Simulation summary

According to r2SCAN+rVV10, NaAsSe₃ (space group #4) has a computed smallest direct band-gap energy Eg,dir of 0.99 eV.

According to HSE, KBaNbS₄ (space group #62) has a computed smallest direct band-gap energy Eg,dir of 2.97 eV and a computed band gap with SOC of 2.97 eV.

At the HSE level, BaEuAg₂P₂ (space group #164) shows a computed smallest direct band-gap energy Eg,dir of 0.74 eV.

At the HSE level, Cs₂K₅O₂Br₃ (space group #139) shows a computed smallest direct band-gap energy Eg,dir of 2.41 eV and a computed band gap with SOC of 2.41 eV.

At the HSE level, C₁₅H₁₀F₃N₅O₂ (space group #2) shows a computed smallest direct band-gap energy Eg,dir of 2.49 eV and a computed band gap with SOC of 2.49 eV.

At the HSE level, LaAlTe2 (space group Pm) shows a computed smallest direct band-gap energy Eg,dir of 0.93 eV, a computed band gap with SOC of 0.57 eV and a computed lowest direct bandgap including spin-orbit interaction of 0.86 eV.

According to HSE, C₁₀H₆Br₂ (space group #62) has a computed smallest direct band-gap energy Eg,dir of 2.05 eV and a computed band gap with SOC of 2.05 eV.

At the HSE level, TaAsO4 (space group P-1) shows a computed smallest direct band-gap energy Eg,dir of 4.05 eV, a computed band gap with SOC of 3.90 eV and a computed lowest direct bandgap including spin-orbit interaction of 3.99 eV.

At the HSE level, LiO₂ (space group #71) shows a computed smallest direct band-gap energy Eg,dir of 1.17 eV, a computed band gap with SOC of 0.16 eV and a computed lowest direct bandgap including spin-orbit interaction of 1.17 eV.

At the r2SCAN+rVV10 level, AgSnAsSe3 (space group P21/m) shows a computed smallest direct band-gap energy Eg,dir of 0.67 eV and a computed band gap with SOC of 0.56 eV.

At the HSE level, CdS (space group R3m) shows a computed smallest direct band-gap energy Eg,dir of 2.18 eV and a computed band gap with SOC of 2.16 eV. Experimentally, CdS (P63mc) has a band gap of 2.45 eV (298 K) and a band gap of 2.5 eV (298 K).

According to HSE, BaGa₂Cl₈ (space group #13) has a computed smallest direct band-gap energy Eg,dir of 5.91 eV and a computed band gap with SOC of 5.91 eV.

According to HSE, Mn₃CrO₈ (space group #186) has a computed smallest direct band-gap energy Eg,dir of 2.10 eV.

At the HSE level, Nd₂Sn₂O₇ (space group #227) (remark: 4f levels left out) shows a computed smallest direct band-gap energy Eg,dir of 4.45 eV, a computed band gap with SOC of 4.44 eV and a computed lowest direct bandgap including spin-orbit interaction of 4.44 eV. Experimentally, Nd2Sn2O7 (Fd-3m) has a band gap of 3.5 eV (pyrochlore).

At the HSE level, Tl₆UO₁₂ (space group #148) shows a computed smallest direct band-gap energy Eg,dir of 1.58 eV, a computed band gap with SOC of 1.30 eV and a computed lowest direct bandgap including spin-orbit interaction of 1.53 eV.

According to r2SCAN+rVV10, Rb₂Sc₂PaTe₆ (space group #12) has a computed smallest direct band-gap energy Eg,dir of 0.58 eV and a computed band gap with SOC of 0.39 eV.

At the HSE level, CuAuS4 (space group P2/c) shows a computed smallest direct band-gap energy Eg,dir of 1.09 eV, a computed band gap with SOC of 0.70 eV and a computed lowest direct bandgap including spin-orbit interaction of 1.12 eV.

At the HSE level, C4H2CuN2O2 (space group C2/c) shows a computed smallest direct band-gap energy Eg,dir of 3.77 eV.

According to HSE, Rb₆H₄S (space group #63) has a computed smallest direct band-gap energy Eg,dir of 3.41 eV and a computed band gap with SOC of 3.41 eV.

At the HSE level, NiMnS₄ (space group #74) shows a computed smallest direct band-gap energy Eg,dir of 0.35 eV.

At the HSE level, KTlCdSe₂ (space group #12) shows a computed smallest direct band-gap energy Eg,dir of 2.14 eV, a computed band gap with SOC of 1.86 eV and a computed lowest direct bandgap including spin-orbit interaction of 2.05 eV.

According to GW (G0W0 from r2SCAN), MgCN₂ (space group #166) has a computed smallest direct band-gap energy Eg,dir of 7.25 eV, a QP renormalization factor Z_VBM of 0.81 and a quasiparticle weight at the conduction band minimum of 0.84.

According to r2SCAN+rVV10, C₂₈H₂₂CuN₈O₆ (space group #2) has a computed smallest direct band-gap energy Eg,dir of 1.83 eV.

At the GW (G0W0 from r2SCAN) level, CaBiO₃ (space group #146) shows a computed smallest direct band-gap energy Eg,dir of 3.49 eV, a QP renormalization factor Z_VBM of 0.75, a quasiparticle weight at the conduction band minimum of 0.77, a computed band gap with SOC of 3.21 eV and a computed lowest direct bandgap including spin-orbit interaction of 3.48 eV.

At the HSE level, Li₃Cu₃Ta₂S₈ (space group #23) shows a computed smallest direct band-gap energy Eg,dir of 3.19 eV, a computed band gap with SOC of 3.13 eV and a computed lowest direct bandgap including spin-orbit interaction of 3.17 eV.

According to HSE, ordered K₀.₂Na₀.₈Br (space group #12) has a computed smallest direct band-gap energy Eg,dir of 5.46 eV, a computed band gap with SOC of 5.28 eV and a computed lowest direct bandgap including spin-orbit interaction of 5.28 eV.

According to HSE, Ba2Zn2ClF7 (space group P21/m) has a computed smallest direct band-gap energy Eg,dir of 6.38 eV and a computed band gap with SOC of 6.35 eV.

According to HSE, Ge₇Si₂₅ (space group #1) has a computed smallest direct band-gap energy Eg,dir of 1.19 eV and a computed band gap with SOC of 1.05 eV.

At the HSE level, ordered Mg₀.₅Hg₀.₅Br (space group #166) shows a computed smallest direct band-gap energy Eg,dir of 3.07 eV, a computed band gap with SOC of 2.50 eV and a computed lowest direct bandgap including spin-orbit interaction of 2.97 eV.

At the r2SCAN+rVV10 level, Rb₅AuI₄ (space group #139) shows a computed smallest direct band-gap energy Eg,dir of 3.28 eV and a computed band gap with SOC of 3.19 eV.

At the HSE level, C₇H₁₄ClNO₆ (space group #2) shows a computed smallest direct band-gap energy Eg,dir of 5.53 eV and a computed band gap with SOC of 5.52 eV.

According to HSE, C8H8Cl2N4Pd (space group P-1) has a computed smallest direct band-gap energy Eg,dir of 3.67 eV and a computed band gap with SOC of 3.61 eV.